Computed values

Compound, Symmetry, Functional, Result
intermetallic VRhGa₂, P4/mmm, r²SCAN, "electrons per atom (filled shells, V 3d) 4.0; band centre from the Fermi level (filled shells, V 3d) -1.64 eV; electrons per atom (filled shells, Rh 4d) 8.4; band centre from the Fermi level (filled shells, Rh 4d) -3.04 eV; electrons per atom (filled shells, Ga 4s) 1.1; band centre from the Fermi level (filled shells, Ga 4s) -7.60 eV"
Nb2NiPt9, P4/mmm, r²SCAN, "electrons per atom (filled shells, Nb 4d) 4.1; band centre from the Fermi level (filled shells, Nb 4d) -4.08 eV; electrons per atom (filled shells, Ni 3d) 8.7; band centre from the Fermi level (filled shells, Ni 3d) -2.05 eV; electrons per atom (filled shells, Pt 5d) 8.9; band centre from the Fermi level (filled shells, Pt 5d) -3.93 eV"
intermetallic SrCo₄Al₈, I4/mmm, r²SCAN, "electrons per atom (filled shells, Co 3d) 7.9; band centre from the Fermi level (filled shells, Co 3d) -2.30 eV; electrons per atom (filled shells, Al 3p) 2.3; band centre from the Fermi level (filled shells, Al 3p) -3.77 eV"
RbKSnCl4, I4mm, r2SCAN+rVV10, "electrons per atom (filled shells, Sn 5p) 1.4; electrons per atom (filled shells, Cl 3p) 5.6; band centre from the valence band top (filled shells, Cl 3p) -3.80 eV"
Ag2HgCl2F2, C2/m, r²SCAN, "electrons per atom (filled shells, F 2p) 5.7; band centre from the valence band top (filled shells, F 2p) -3.72 eV"
intermetallic MnPdPtGa, I4̄m2, r²SCAN, "electrons per atom (filled shells, Ga 4s) 1.2; band centre from the Fermi level (filled shells, Ga 4s) -7.53 eV; electrons per atom (filled shells, Ga 4p) 2.5; band centre from the Fermi level (filled shells, Ga 4p) -4.24 eV"
Bi2 Se2 Te1, Immm, r2SCAN+rVV10, "electrons per atom (filled shells, Bi 6s) 1.9; band centre from the valence band top (filled shells, Bi 6s) -10.61 eV; electrons per atom (filled shells, Bi 6p) 2.4; electrons per atom (filled shells, Te 5s) 1.8; band centre from the valence band top (filled shells, Te 5s) -10.22 eV; electrons per atom (filled shells, Te 5p) 4.5"
yttrium palladium antimonide (YPd₂Sb₂), P4/nmm, r²SCAN, "electrons per atom (filled shells, Y 4d) 2.0; band centre from the Fermi level (filled shells, Y 4d) -2.38 eV; electrons per atom (filled shells, Pd 4d) 9.4; band centre from the Fermi level (filled shells, Pd 4d) -3.53 eV; electrons per atom (filled shells, Sb 5s) 1.6; band centre from the Fermi level (filled shells, Sb 5s) -9.96 eV"
NbCoIrAl, F-43m, r²SCAN, "electrons per atom (filled shells, Al 3p) 2.5; band centre from the Fermi level (filled shells, Al 3p) -3.86 eV"
indium iridium oxide (InIrO₄), P2/c, r²SCAN, "electrons per atom (filled shells, O 2p) 4.8; band centre from the Fermi level (filled shells, O 2p) -4.17 eV"
intermetallic Pt₃Cu₄Zn, Immm, r²SCAN, "electrons per atom (filled shells, Pt 5d) 9.2; band centre from the Fermi level (filled shells, Pt 5d) -3.22 eV; electrons per atom (filled shells, Cu 3d) 9.8; band centre from the Fermi level (filled shells, Cu 3d) -2.67 eV; electrons per atom (filled shells, Zn 3d) 10; band centre from the Fermi level (filled shells, Zn 3d) -7.30 eV"
hexagonal dysprosium hydroxide, -, r²SCAN, "electrons per atom (filled shells, Dy 5d) 1.2; band centre from the valence band top (filled shells, Dy 5d) -2.93 eV; electrons per atom (filled shells, O 2p) 5.0; band centre from the valence band top (filled shells, O 2p) -2.57 eV; electrons per atom (filled shells, H 1s) 0.3; band centre from the valence band top (filled shells, H 1s) -5.38 eV"
intermetallic Co₃Rh₂Ga₈, Cmmm, r²SCAN, "electrons per atom (filled shells, Ga 4p) 2.1; band centre from the Fermi level (filled shells, Ga 4p) -3.88 eV"
Br2 Cl4 Cr1 Cs2, Fmmm, r2SCAN+U+rVV10, "electrons per atom (filled shells, Cl 3p) 5.5; band centre from the Fermi level (filled shells, Cl 3p) -1.56 eV"
intermetallic YMgCo₂Ni₂, Imm2, r²SCAN, "electrons per atom (filled shells, Y 4d) 2.7; band centre from the Fermi level (filled shells, Y 4d) -2.66 eV; electrons per atom (filled shells, Co 3d) 7.8; band centre from the Fermi level (filled shells, Co 3d) -2.39 eV; electrons per atom (filled shells, Ni 3d) 8.9; band centre from the Fermi level (filled shells, Ni 3d) -2.14 eV"
intermetallic BaRh₂Ga₃, Cmcm, r²SCAN, "electrons per atom (filled shells, Ga 4p) 2.2; band centre from the Fermi level (filled shells, Ga 4p) -3.14 eV"
Ba6 Sb1 Si2, Immm, r²SCAN, "electrons per atom (filled shells, Sb 5p) 4.9; band centre from the Fermi level (filled shells, Sb 5p) -2.12 eV"
copper iron chromium sulfide (CuFeCrS₄), P4₁22, r²SCAN, "electrons per atom (filled shells, S 3p) 4.7; band centre from the Fermi level (filled shells, S 3p) -3.95 eV"
zirconium titanium telluride (ZrTi₂Te), Cmcm, r²SCAN, "electrons per atom (filled shells, Te 5p) 4.3; band centre from the Fermi level (filled shells, Te 5p) -5.43 eV"
manganese titanium fluoride (Mn₂TiF₈), C2/m, r2SCAN+U, "electrons per atom (filled shells, Mn 3d) 5.1; band centre from the valence band top (filled shells, Mn 3d) -1.56 eV; electrons per atom (filled shells, Ti 3d) 1.7; band centre from the valence band top (filled shells, Ti 3d) -5.56 eV; electrons per atom (filled shells, F 2p) 5.6; band centre from the valence band top (filled shells, F 2p) -4.17 eV"
intermetallic LaCu₂Au, Cmcm, r²SCAN, "electrons per atom (filled shells, La 5d) 2.4; band centre from the Fermi level (filled shells, La 5d) -2.75 eV; electrons per atom (filled shells, La 4f) 0.2; band centre from the Fermi level (filled shells, La 4f) -2.31 eV; electrons per atom (filled shells, Cu 3d) 9.7; band centre from the Fermi level (filled shells, Cu 3d) -2.90 eV"
FeCo2Pt9, P4/mmm, r²SCAN, "electrons per atom (filled shells, Fe 3d) 6.4; band centre from the Fermi level (filled shells, Fe 3d) -4.16 eV; electrons per atom (filled shells, Co 3d) 7.5; band centre from the Fermi level (filled shells, Co 3d) -2.80 eV; electrons per atom (filled shells, Pt 5d) 9.0; band centre from the Fermi level (filled shells, Pt 5d) -3.65 eV"
Hf3Co2IrGa3, P-62m, r²SCAN, "electrons per atom (filled shells, Ga 4s) 1.1; band centre from the Fermi level (filled shells, Ga 4s) -7.22 eV; electrons per atom (filled shells, Ga 4p) 2.4; band centre from the Fermi level (filled shells, Ga 4p) -3.23 eV"
intermetallic Ca₃NiGa₃, C2/m, r²SCAN, "electrons per atom (filled shells, Ni 3d) 9.0; band centre from the Fermi level (filled shells, Ni 3d) -1.75 eV; electrons per atom (filled shells, Ga 4s) 1.5; band centre from the Fermi level (filled shells, Ga 4s) -6.07 eV; electrons per atom (filled shells, Ga 4p) 2.8; band centre from the Fermi level (filled shells, Ga 4p) -1.84 eV"